{"compound": "tetragonal AsCu6S8Sb", "space_group": "No. 111", "method": "DFT-HSE06", "calculated band gap including spin-orbit coupling [eV]": 0.50}
{"compound": "tetragonal Ag4Al3Te16TlZn8", "space_group": "No. 115", "method": "HSEsol", "calculated band gap including spin-orbit coupling [eV]": 1.25, "mass density [g/cm3]": 5.81, "energy relative to competing phases [meV/atom]": 10}
{"compound": "triclinic N24P7ReZn16", "space_group": "No. 1", "method": "r2SCANh", "calculated band gap including spin-orbit coupling [eV]": 1.61, "mass density [g/cm3]": 5.80, "energy relative to competing phases [meV/atom]": 72}
{"compound": "TlDy4In3Se8", "space_group": "R-3m", "method": "DFT-HSE06", "remark": "4f levels left out", "calculated band gap including spin-orbit coupling [eV]": 1.18}
{"compound": "Ag12GaIr11S24", "space_group": "P-3m1", "method": "r2SCANh", "calculated band gap including spin-orbit coupling [eV]": 1.88, "mass density [g/cm3]": 7.50, "energy relative to competing phases [meV/atom]": 4}
{"compound": "tetragonal Ca7O48PoTa16", "space_group": "No. 121", "method": "r2SCANh", "calculated band gap including spin-orbit coupling [eV]": 1.90, "mass density [g/cm3]": 7.38, "energy relative to competing phases [meV/atom]": 97}
{"compound": "Ca17CuMo5ReO36", "space_group": "P1", "method": "DFT-HSE06", "calculated band gap including spin-orbit coupling [eV]": 1.53}
{"compound": "orthorhombic AlAsGe2O16Ti4", "space_group": "No. 65", "method": "DFT-HSE06", "calculated band gap including spin-orbit coupling [eV]": 2.91}
{"compound": "monoclinic Dy12O41Si11Ti", "space_group": "No. 8", "method": "DFT-HSE06", "remark": "4f levels left out", "calculated band gap including spin-orbit coupling [eV]": 5.09}
{"compound": "trigonal Bi9Ca4CdO30Sb", "space_group": "No. 149", "method": "DFT-HSE06", "calculated band gap including spin-orbit coupling [eV]": 2.41}
{"compound": "rhombohedral Hf15O48WZn16", "space_group": "No. 146", "method": "DFT-HSE06", "calculated band gap including spin-orbit coupling [eV]": 1.75, "mass density [g/cm3]": 8.39, "energy relative to competing phases [meV/atom]": 87}
{"compound": "rhombohedral KNdTe2", "space_group": "No. 166", "method": "DFT-HSE06", "remark": "4f levels left out", "calculated band gap including spin-orbit coupling [eV]": 1.64}
{"compound": "monoclinic Ba3Bi4Br12Sr9", "space_group": "No. 5", "method": "DFT-HSE06", "calculated band gap including spin-orbit coupling [eV]": 1.69, "energy relative to competing phases [meV/atom]": 39}
{"compound": "triclinic Al7Li3MgSb4Te8Zn", "space_group": "No. 1", "method": "DFT-HSE06", "calculated band gap including spin-orbit coupling [eV]": 1.83}
{"compound": "triclinic BiO40RhSn14Ti4", "space_group": "No. 1", "method": "r2SCANh", "calculated band gap including spin-orbit coupling [eV]": 1.70, "mass density [g/cm3]": 6.67, "energy relative to competing phases [meV/atom]": 36}
{"compound": "rhombohedral Be24GeTe32Zn7", "space_group": "No. 160", "method": "r2SCANh", "calculated band gap including spin-orbit coupling [eV]": 2.10, "mass density [g/cm3]": 5.20, "energy relative to competing phases [meV/atom]": 45}
{"compound": "rhombohedral AlI32K24Mg3", "space_group": "No. 160", "method": "DFT-HSE06", "calculated band gap including spin-orbit coupling [eV]": 1.52}
{"compound": "monoclinic Ca8O31Ta16", "space_group": "No. 8", "method": "DFT-HSE06", "calculated band gap including spin-orbit coupling [eV]": 1.74}
{"compound": "monoclinic As4Cs20F8S15Te", "space_group": "No. 8", "method": "HSEsol", "calculated band gap including spin-orbit coupling [eV]": 2.63, "mass density [g/cm3]": 3.61, "energy relative to competing phases [meV/atom]": 62}
{"compound": "triclinic Ga8O28PbTi7", "space_group": "No. 1", "method": "DFT-HSE06", "calculated band gap including spin-orbit coupling [eV]": 4.16, "mass density [g/cm3]": 4.83, "energy relative to competing phases [meV/atom]": 74}
{"compound": "monoclinic BaMg8N8Sr3", "space_group": "No. 10", "method": "DFT-HSE06", "calculated band gap including spin-orbit coupling [eV]": 2.43}
{"compound": "monoclinic Ag5AuBiCs12Se2Ta5Te22", "space_group": "No. 5", "method": "DFT-HSE06", "calculated band gap including spin-orbit coupling [eV]": 0.95}
{"compound": "monoclinic As5Bi2O48Pr11V6", "space_group": "No. 5", "method": "DFT-HSE06", "remark": "4f levels left out", "calculated band gap including spin-orbit coupling [eV]": 3.48}
{"compound": "rhombohedral F48GeMg7Sn8", "space_group": "No. 148", "method": "DFT-HSE06", "calculated band gap including spin-orbit coupling [eV]": 4.64}